Simulation summary

When a film of orthorhombic MgTi₂O₅(110) on perovskite YScO₃(110) is calculated with r2SCAN+rVV10 with HSE06 band edges, the valence band offset of the film with respect to the substrate is -0.56 eV and the conduction band offset of the film with respect to the substrate is -2.41 eV.
We ran r2SCAN+rVV10 with dielectric-dependent hybrid r2SCAN band edges on a film of tetragonal MgSiAs₂(110) on tetragonal ZnGeAs₂(110), coincidence cell 2 (remark: this method missed its lab check) and found that its valence band offset of the film with respect to the substrate is -0.74 eV and its conduction band offset of the film with respect to the substrate is 0.26 eV.
We ran HSE06 on F-43m ZnS(110) on Fd-3m Si(110) and found that its valence band offset of the film with respect to the substrate is -1.65 eV. Experiment gives the interface of Si with ZnS a valence band offset of 0.7 eV (in size, (111) face).
We ran r2SCAN+rVV10 with HSE06 band edges on a film of cubic BaTe(100) on tetragonal CuGaTe₂(110) and found that its valence band offset of the film with respect to the substrate is -0.77 eV and its conduction band offset of the film with respect to the substrate is 0.07 eV.
We ran r2SCAN+rVV10 with HSE06 band edges on F-43m GaN(110) on Fddd Ag2SO4(011) and found that its valence band offset of the film with respect to the substrate is 1.04 eV and its conduction band offset of the film with respect to the substrate is 0.88 eV.
When Fm-3m Cs2PbCl6(110) on F-43m ZnTe(110) is calculated with r2SCAN+rVV10 with HSE06 band edges, the valence band offset of the film with respect to the substrate is -2.33 eV and the conduction band offset of the film with respect to the substrate is -1.94 eV.
When a film of tetragonal CdSnP₂(101) on tetragonal CdGeAs₂(101), coincidence cell 2 is calculated with r2SCAN+rVV10 with HSE06 band edges (remark: not checked against measurements), the valence band offset of the film with respect to the substrate is -0.47 eV and the conduction band offset of the film with respect to the substrate is 0.28 eV.
When a film of tetragonal InGaSb₂(112) [zincblende (110)] on cubic CdSe(110), coincidence cell 2 is calculated with r2SCAN+rVV10 with dielectric-dependent hybrid r2SCAN band edges (remark: not checked against measurements), the valence band offset of the film with respect to the substrate is 1.73 eV and the conduction band offset of the film with respect to the substrate is 0.03 eV.
When a film of trigonal GeO₂(101̄1) on cubic In₂O₃(100) is calculated with r2SCAN+rVV10 with HSE06 band edges, the valence band offset of the film with respect to the substrate is -1.39 eV and the conduction band offset of the film with respect to the substrate is 1.44 eV.
When Fm-3m PbS(100) on Fm-3m NiO(100) is calculated with r2SCAN+rVV10 with HSE06 band edges, the valence band offset of the film with respect to the substrate is 0.96 eV.
We ran r2SCAN+rVV10 with HSE06 band edges on a film of tetragonal ZnGeP₂(110) on perovskite YScO₃(100) and found that its valence band offset of the film with respect to the substrate is 2.82 eV and its conduction band offset of the film with respect to the substrate is -1.61 eV.
When F-43m ZnS(100) on I4/mmm Sr2TiO4(001) is calculated with r2SCAN+rVV10 with HSE06 band edges, the valence band offset of the film with respect to the substrate is 1.14 eV and the conduction band offset of the film with respect to the substrate is 1.01 eV.
When R-3m Ba3As2O8(0001) on R-3m Bi2Se3(0001) is calculated with r2SCAN+rVV10 with HSE06 band edges, the valence band offset of the film with respect to the substrate is 0.10 eV.
We ran r2SCAN+rVV10 with HSE06 band edges on a film of orthorhombic OsP₂(010) on rhombohedral InBO₃(101̄4) and found that its valence band offset of the film with respect to the substrate is 1.68 eV and its conduction band offset of the film with respect to the substrate is -1.71 eV.
We ran r2SCAN+rVV10 with HSE06 band edges on a film of trigonal BaMg₂Sb₂(0001) on tetragonal BaZrN₂(001) and found that its valence band offset of the film with respect to the substrate is 1.03 eV and its conduction band offset of the film with respect to the substrate is 0.21 eV.
We ran r2SCAN+rVV10 with HSE06 band edges on a film of tetragonal SnO₂(110) on cubic BaSe(100) and found that its valence band offset of the film with respect to the substrate is -2.82 eV and its conduction band offset of the film with respect to the substrate is -2.63 eV.